Calculations on an O atom (bonded to 2 Ga and 1 Zn; 3.95 Å from the defect) at an O vacancy (charge +2; the missing O was bonded to 1 In, 1 Ga and 1 Zn; nearest metals Zn at 1.7 Å, Ga at 1.9 Å, In at 2.3 Å, Ga at 3.5 Å and Ga at 3.8 Å) in amorphous In-Ga-Zn-O (In:Ga:Zn = 2:3:1) with HSE06 on r2SCAN geometries (remark: such values missed their lab check; a learned potential made the glass) yield a ¹⁷O QCC (C_Q) of 4.41 MHz.
With r2SCAN, we obtain for an O atom (bonded to 3 Ga at 1.84 to 2.01 Å) in amorphous indium-gallium oxide (1:2 In:Ga) (quenched, defect-free, sample ID 4) (remark: such values missed their lab check; a learned potential made the glass) a ¹⁷O QCC (C_Q) of 5.27 MHz and a quadrupolar asymmetry of 0.71.
With r2SCAN, we obtain for an O atom (bonded to 1 In, 1 Ga and 2 Zn at 1.89 to 2.13 Å) in amorphous In-Ga-Zn oxide (In:Ga:Zn = 3:2:1) (defect-free, quenched sample 8) (remark: such values missed their lab check; a learned potential made the glass) a ¹⁷O QCC (C_Q) of 2.57 MHz and a quadrupolar asymmetry of 0.66.
With LAK on r2SCAN geometries, we obtain for an O atom (bonded to 2 Ga and 2 Zn; 3.89 Å from the defect) at an O vacancy holding one H (charge +1; as H on metal; the missing O was bonded to 3 Ga; nearest metals Ga at 1.9 Å, Ga at 2.0 Å, Ga at 2.3 Å, Ga at 3.4 Å and Ga at 3.4 Å) in amorphous gallium-zinc oxide (5:1 Ga:Zn) (remark: such values missed their lab check; a learned potential made the glass) a ¹⁷O QCC (C_Q) of 2.45 MHz.
With HSE06 on r2SCAN geometries, we obtain for an O atom (bonded to 3 In and 1 Zn; 2.87 Å from the defect) at an O vacancy holding two H (charge +2; as one H on metal and a hydroxyl; the missing O was bonded to 3 In and 1 Zn; nearest metals Zn at 1.8 Å, In at 2.2 Å, In at 2.3 Å, In at 2.8 Å and In at 3.0 Å) in amorphous In-Zn oxide (In:Zn = 1:1) (remark: such values missed their lab check; a learned potential made the glass) a ¹⁷O QCC (C_Q) of -0.98 MHz.
With HSE06 on r2SCAN geometries, we obtain for an O atom (bonded to 4 Zn; 3.12 Å from the defect) at an O vacancy holding one H (charge -1; as H on metal; the missing O was bonded to 4 Zn; nearest metals Zn at 1.7 Å, Zn at 1.8 Å, Zn at 2.3 Å, Zn at 3.2 Å and Zn at 3.4 Å) in amorphous indium-zinc oxide (1:2 In:Zn) (remark: such values missed their lab check; a learned potential made the glass; it may ionize in a larger cell; metals trap two of the electrons, and in HSE06 such forms are almost never as stable as charge +1; includes a lasting rearrangement of the glass) a ¹⁷O QCC (C_Q) of -2.24 MHz.
Calculations on an O atom (bonded to 4 In and 1 Ga at 2.10 to 2.61 Å) in amorphous In-Ga-Zn-O (In:Ga:Zn = 1:2:1) (quenched, defect-free, sample ID 7) with HSE06 on r2SCAN geometries (remark: such values missed their lab check; a learned potential made the glass) yield a ¹⁷O QCC (C_Q) of 1.92 MHz.
Calculations on an O atom (bonded to 1 Ga and 3 Zn; 3.00 Å from the defect) at an O vacancy (charge 0; the missing O was bonded to 3 Zn; nearest metals Zn at 1.6 Å, Zn at 1.7 Å, Zn at 2.1 Å, Zn at 3.0 Å and Zn at 3.0 Å) in amorphous In-Ga-Zn-O (In:Ga:Zn = 1:1:4) with r2SCAN (remark: such values missed their lab check; a learned potential made the glass) yield a ¹⁷O QCC (C_Q) of -2.68 MHz and a quadrupolar asymmetry of 0.42.
With LAK on r2SCAN geometries, we obtain for an O atom (bonded to 2 In, 1 Ga and 1 Zn; 2.60 Å from the defect) at an O vacancy holding one H (charge -1; as H on metal; the missing O was bonded to 3 In and 1 Zn; nearest metals In at 1.6 Å, In at 2.0 Å, Zn at 2.1 Å, In at 2.7 Å and In at 3.4 Å) in amorphous In-Ga-Zn-O (In:Ga:Zn = 5:1:3) (remark: such values missed their lab check; a learned potential made the glass; it may ionize in a larger cell; metals trap two of the electrons, and in HSE06 such forms are almost never as stable as charge +1) a ¹⁷O QCC (C_Q) of -2.09 MHz.
Calculations on an O atom (bonded to 2 In and 1 Ga; to 3 In and 1 Ga without the defect; 1.82 Å from the defect) at interstitial H (charge -1; as a hydroxyl; nearest metals Ga at 2.5 Å, In at 2.7 Å, Ga at 2.7 Å, In at 2.9 Å and Ga at 3.1 Å) in amorphous In-Ga-Zn-O (In:Ga:Zn = 3:1:1) with LAK on r2SCAN geometries (remark: such values missed their lab check; a learned potential made the glass; it may ionize in a larger cell; metals trap two of the electrons, and in HSE06 such forms are almost never as stable as charge +1; includes a lasting rearrangement of the glass) yield a ¹⁷O QCC (C_Q) of -3.04 MHz.
With r2SCAN, we obtain for an O atom (bonded to 4 In; 3.48 Å from the defect) at an O vacancy holding one H (charge +1; as H on metal; the missing O was bonded to 2 In and 2 Zn; nearest metals Zn at 2.2 Å, Zn at 2.3 Å, In at 2.3 Å, In at 2.6 Å and In at 3.0 Å) in amorphous indium-zinc oxide (2:1 In:Zn) (remark: such values missed their lab check; a learned potential made the glass) a ¹⁷O QCC (C_Q) of -1.97 MHz and a quadrupolar asymmetry of 0.52.
Calculations on an O atom (bonded to 3 Ga; 2.83 Å from the defect) at an O vacancy with one H 2.8 Å away (charge -1; as H on metal; the missing O was bonded to 3 Ga; the metals nearest to the vacant site are Ga at 1.5 Å, Ga at 1.7 Å, Ga at 2.2 Å, Ga at 3.2 Å and Ga at 3.3 Å) in amorphous indium-gallium oxide (1:5 In:Ga) with LAK on r2SCAN geometries (remark: such values missed their lab check; a learned potential made the glass; metals trap two of the electrons, and in HSE06 such forms are almost never as stable as charge +1) yield a ¹⁷O QCC (C_Q) of 4.91 MHz.
Calculations on an O atom (bonded to 2 In and 2 Ga at 2.11 to 2.21 Å) in amorphous indium-gallium oxide (2:1 In:Ga) (quenched, defect-free, sample ID 6) with HSE06 on r2SCAN geometries (remark: such values missed their lab check; a learned potential made the glass) yield a ¹⁷O QCC (C_Q) of -2.95 MHz.
With HSE06 on r2SCAN geometries, we obtain for an O atom (bonded to 1 In, 1 Ga and 1 Zn; 2.78 Å from the defect) at interstitial H (charge -1; as H on metal; nearest metals Ga at 1.8 Å, In at 1.9 Å, Ga at 2.8 Å, Ga at 3.0 Å and Zn at 3.2 Å) in amorphous In-Ga-Zn-O (In:Ga:Zn = 1:4:1) (remark: such values missed their lab check; a learned potential made the glass; usually not the lowest form at this charge) a ¹⁷O QCC (C_Q) of 5.23 MHz.
Calculations on an O atom (bonded to 1 Ga and 2 Zn; to 1 Ga and 3 Zn without the defect; 3.89 Å from the defect) at an O vacancy (charge 0; the missing O was bonded to 4 Zn; nearest metals Zn at 1.7 Å, Zn at 1.8 Å, Zn at 2.0 Å, Zn at 3.1 Å and Zn at 3.3 Å) in amorphous gallium-zinc oxide (1:2 Ga:Zn) with HSE06 on r2SCAN geometries (remark: such values missed their lab check; a learned potential made the glass) yield a ¹⁷O QCC (C_Q) of 4.61 MHz.
Calculations on an O atom (bonded to 4 In; 2.87 Å from the defect) at interstitial H (charge -1; as H on metal; nearest metals In at 1.7 Å, In at 2.1 Å, In at 2.9 Å, Ga at 3.0 Å and In at 3.6 Å) in amorphous indium-gallium oxide (3:1 In:Ga) with r2SCAN (remark: such values missed their lab check; a learned potential made the glass; usually not the lowest form at this charge; includes a lasting rearrangement of the glass; the sign means little, as η is near 1) yield a ¹⁷O QCC (C_Q) of -1.68 MHz and a quadrupolar asymmetry of 0.93.
Calculations on an O atom (bonded to 3 In and 1 Zn; 2.83 Å from the defect) at an O vacancy (charge 0; the missing O was bonded to 3 In; nearest metals In at 1.7 Å, In at 1.8 Å, In at 2.1 Å, In at 3.5 Å and In at 3.8 Å) in amorphous indium-zinc oxide (5:1 In:Zn) with r2SCAN (remark: such values missed their lab check; a learned potential made the glass; it may ionize in a larger cell) yield a ¹⁷O QCC (C_Q) of -3.19 MHz and a quadrupolar asymmetry of 0.82.
Calculations on an O atom (bonded to 1 In and 2 Ga; 2.54 Å from the defect) at an O vacancy (charge +2; the missing O was bonded to 3 In and 1 Ga; nearest metals In at 2.1 Å, Ga at 2.2 Å, In at 2.3 Å, In at 2.6 Å and Ga at 3.4 Å) in amorphous In-Ga oxide (In:Ga = 1:1) with LAK on r2SCAN geometries (remark: such values missed their lab check; a learned potential made the glass) yield a ¹⁷O QCC (C_Q) of 5.22 MHz.
With r2SCAN, we obtain for an O atom (bonded to 2 In and 2 Zn; 3.00 Å from the defect) at an O vacancy holding two H (charge 0; as two H on metals; the missing O was bonded to 2 In and 2 Zn; nearest metals Zn at 1.9 Å, In at 2.2 Å, In at 2.5 Å, Zn at 2.7 Å and Zn at 3.6 Å) in amorphous In-Zn oxide (In:Zn = 1:5) (remark: such values missed their lab check; a learned potential made the glass) a ¹⁷O QCC (C_Q) of 2.64 MHz and a quadrupolar asymmetry of 0.16.
Calculations on an O atom (bonded to 2 In, 1 Ga and 1 Zn; to 2 In and 1 Ga without the defect; 2.99 Å from the defect) at an O vacancy holding two H (charge 0; as two H on metals; the missing O was bonded to 2 In and 2 Zn; nearest metals In at 2.0 Å, Zn at 2.0 Å, Zn at 2.2 Å, In at 2.7 Å and Ga at 3.3 Å) in a-InGaZnO₄ (cooling rate 3 K/ps) with LAK on r2SCAN geometries (remark: such values missed their lab check; a learned potential made the glass) yield a ¹⁷O QCC (C_Q) of -2.52 MHz.
Calculations on an O atom (bonded to 1 Ga and 3 Zn at 1.82 to 2.11 Å) in amorphous gallium-zinc oxide (1:5 Ga:Zn) (quenched, defect-free, sample ID 6) with HSE06 on r2SCAN geometries (remark: such values missed their lab check; a learned potential made the glass) yield a ¹⁷O QCC (C_Q) of 2.63 MHz.
With r2SCAN, we obtain for an O atom (bonded to 4 In; 3.75 Å from the defect) at an O vacancy (charge +2; the missing O was bonded to 1 In, 1 Ga and 1 Zn; nearest metals Zn at 2.7 Å, Zn at 2.7 Å, Ga at 2.8 Å, In at 3.1 Å and Ga at 3.6 Å) in amorphous In-Ga-Zn-O (In:Ga:Zn = 2:1:2) (remark: such values missed their lab check; a learned potential made the glass; includes a lasting rearrangement of the glass) a ¹⁷O QCC (C_Q) of -3.38 MHz and a quadrupolar asymmetry of 0.69.
Calculations on an O atom (bonded to 1 In, 1 Ga and 1 Zn; 2.58 Å from the defect) at an O vacancy holding one H (charge -1; as H on metal; the missing O was bonded to 1 In and 3 Zn; nearest metals Zn at 1.7 Å, Zn at 1.9 Å, In at 2.0 Å, Zn at 2.1 Å and Zn at 3.3 Å) in amorphous In-Ga-Zn oxide (In:Ga:Zn = 3:1:2) with r2SCAN (remark: such values missed their lab check; a learned potential made the glass; it may ionize in a larger cell; metals trap two of the electrons, and in HSE06 such forms are almost never as stable as charge +1) yield a ¹⁷O QCC (C_Q) of 4.12 MHz and a quadrupolar asymmetry of 0.48.
Calculations on an O atom (bonded to 1 In and 2 Ga; 3.38 Å from the defect) at an O vacancy holding one H (charge +1; as H on metal; the missing O was bonded to 3 In; nearest metals In at 2.1 Å, In at 2.2 Å, In at 2.6 Å, Ga at 2.7 Å and Ga at 3.2 Å) in amorphous In-Ga-Zn-O (In:Ga:Zn = 2:1:3) with HSE06 on r2SCAN geometries (remark: such values missed their lab check; a learned potential made the glass) yield a ¹⁷O QCC (C_Q) of 4.25 MHz.
Calculations on an O atom (bonded to 2 In and 1 Ga; to 2 In and 2 Ga without the defect; 3.04 Å from the defect) at interstitial H (charge +1; as a hydroxyl; nearest metals In at 2.6 Å, In at 2.7 Å, In at 2.7 Å, Zn at 2.9 Å and Ga at 2.9 Å) in amorphous In-Ga-Zn-O (In:Ga:Zn = 5:1:6) with HSE06 on r2SCAN geometries (remark: such values missed their lab check; a learned potential made the glass; includes a lasting rearrangement of the glass) yield a ¹⁷O QCC (C_Q) of 3.86 MHz.
Calculations on an O atom (bonded to 1 In and 3 Zn; 3.14 Å from the defect) at interstitial H (charge +1; as a hydroxyl; nearest metals Zn at 2.5 Å, In at 2.6 Å, In at 2.6 Å, In at 3.3 Å and Zn at 3.4 Å) in amorphous In-Ga-Zn oxide (In:Ga:Zn = 4:1:1) with r2SCAN (remark: such values missed their lab check; a learned potential made the glass) yield a ¹⁷O QCC (C_Q) of 1.79 MHz and a quadrupolar asymmetry of 0.31.
With HSE06 on r2SCAN geometries, we obtain for an O atom (bonded to 3 Ga at 1.86 to 1.89 Å) in amorphous gallium-zinc oxide (2:1 Ga:Zn) (quenched, defect-free, sample ID 7) (remark: such values missed their lab check; a learned potential made the glass) a ¹⁷O QCC (C_Q) of 6.14 MHz.
Calculations on an O atom (bonded to 1 In, 1 Ga and 1 Zn; 2.98 Å from the defect) at interstitial H (charge -1; as H on metal; nearest metals Ga at 1.8 Å, Zn at 1.8 Å, Zn at 2.8 Å, In at 2.9 Å and Ga at 3.1 Å) in amorphous In-Ga-Zn oxide (In:Ga:Zn = 1:3:2) with r2SCAN (remark: such values missed their lab check; a learned potential made the glass; usually not the lowest form at this charge) yield a ¹⁷O QCC (C_Q) of 5.28 MHz and a quadrupolar asymmetry of 0.84.
Calculations on an O atom (bonded to 1 In and 3 Zn; 3.08 Å from the defect) at an O vacancy with one H 3.6 Å away (charge -1; as H on metal; the missing O was bonded to 4 Zn; the metals nearest to the vacant site are Zn at 1.6 Å, In at 1.6 Å, Zn at 1.9 Å, Zn at 3.3 Å and Zn at 3.5 Å) in amorphous In-Ga-Zn-O (In:Ga:Zn = 1:3:6) with HSE06 on r2SCAN geometries (remark: such values missed their lab check; a learned potential made the glass; metals trap two of the electrons, and in HSE06 such forms are almost never as stable as charge +1; the sign means little, as η is near 1) yield a ¹⁷O QCC (C_Q) of -1.37 MHz.
Calculations on an O atom (bonded to 2 Ga and 1 Zn; 3.01 Å from the defect) at interstitial H (charge -1; as a hydroxyl; nearest metals Zn at 2.6 Å, Ga at 2.6 Å, Zn at 2.7 Å, Zn at 2.8 Å and Ga at 2.9 Å) in amorphous gallium-zinc oxide (1:1 Ga:Zn) with LAK on r2SCAN geometries (remark: such values missed their lab check; a learned potential made the glass; metals trap two of the electrons) yield a ¹⁷O QCC (C_Q) of 4.88 MHz.
Calculations on an O atom (bonded to 3 In and 1 Ga; to 4 In without the defect; 2.27 Å from the defect) at an O vacancy holding two H (charge 0; as two H on metals; the missing O was bonded to 2 Ga and 1 Zn; nearest metals Ga at 1.6 Å, Ga at 2.1 Å, Zn at 2.1 Å, Ga at 3.2 Å and In at 3.5 Å) in amorphous In-Ga-Zn-O (In:Ga:Zn = 10:1:1) with HSE06 on r2SCAN geometries (remark: such values missed their lab check; a learned potential made the glass; includes a lasting rearrangement of the glass) yield a ¹⁷O QCC (C_Q) of -2.79 MHz.